VNb3O8 (space group Cmmm) by vdW-DF-C09 → calculated E_g 0.00 eV